Simulation summary

Formula; Space group; Theory; Formation enthalpy [eV per atom]; observed
ScF₃; Pnma, No. 62; DFT-r2SCAN; -4.2; ScF3 (Pm-3m): formation enthalpy -396 kcal/mol (298 K)
Ti₃Fe₃N; Fd3̄m, No. 227; DFT-PBEsol; -0.8; -